Calculations on the neutral V_{B} defect (site 2 of 2) in boron nitride (BN) in P-6m2, No. 187 (simulation box of 36 atoms) with rev-vdW-DF2 (remark: doubtful: the moment doesn't fit the electron count, so bands are partly filled on this k-mesh) yield a cell spin magnetic moment of 1.762 μB and a largest local spin magnetic moment μ_spin of 0.345 μB. Calculations on the neutral V_{Te} defect (site 3 of 7) in ordered MoS0.25Te1.75 in P3m1, No. 156 (simulation box of 36 atoms) with r²SCAN (remark: doubtful) yield a cell spin magnetic moment of 0.124 μB and a largest local spin magnetic moment μ_spin of 0.062 μB. With PBE+D3(BJ), we obtain for the Ga_{Sn} defect in cadmium tin fluoride CdSnF6 in R-3, No. 148 (+3% (0001) epitaxial strain, dopant fraction 1/4) (remark: doubtful) a cell spin magnetic moment of 0.000 μB and a largest local spin magnetic moment μ_spin of 0.000 μB. Calculations on a neutral Cd-on-Ga antisite in spinel CdGa2O4 in Fd-3m (28-atom cell) with r2SCAN+rVV10 yield a cell spin magnetic moment of 1 μB and a largest local spin magnetic moment μ_spin of 0.124 μB. Calculations on the Cu_{Co} defect in PtCoO2 delafossite (14.3% Cu substitution) with GGA-PBE (remark: doubtful) yield a cell spin magnetic moment of 1.651 μB. Calculations on the neutral V_{Sn} defect in rhombohedral cadmium metastannate (simulation box of 40 atoms) with SCAN yield a cell spin magnetic moment of 4 μB and a largest local spin magnetic moment μ_spin of 0.371 μB. Calculations on the neutral V_{I} defect (next to 3 Pb) in magnesium lead iodide MgPbI4 in P-3m1, No. 164 (simulation box of 24 atoms) with DFT-LDA yield a cell spin magnetic moment of 0.997 μB and a largest local spin magnetic moment μ_spin of 0.226 μB. With GGA-PBE, we obtain for the Nb_{Zr} defect in cubic calcium zirconate in Pm-3m, No. 221 (12.5% Nb substitution) (remark: doubtful) a cell spin magnetic moment of 0.332 μB and a largest local spin magnetic moment μ_spin of 0.166 μB. Calculations on the neutral N_{i} defect in yttrium gallium aluminum nitride YGaAl4N6 in Cm, No. 8 (simulation box of 36 atoms) with GGA-PBE yield a cell spin magnetic moment of 1 μB and a largest local spin magnetic moment μ_spin of 0.609 μB. With GGA-PBE, we obtain for the P_{O} defect (site 2 of 4) in ordered Ba0.5Sr0.5TiO3 in P4mm, No. 99 (substituted fraction x = 1/24) a cell spin magnetic moment of 1 μB and a largest local spin magnetic moment μ_spin of 0.307 μB. Calculations on N substituting for O (next to 1 W) in WMoO6 in P4cc (1 in 24) with r²SCAN (remark: doubtful) yield a cell spin magnetic moment of 1 μB and a largest local spin magnetic moment μ_spin of 0.545 μB. Calculations on the neutral V_{Sc} defect in Sc2Ge2Te5 in P-3m1, No. 164 (simulation box of 36 atoms) with DFT-LDA (remark: doubtful: the moment doesn't fit the electron count, so bands are partly filled on this k-mesh) yield a cell spin magnetic moment of 0.691 μB and a largest local spin magnetic moment μ_spin of 0.158 μB.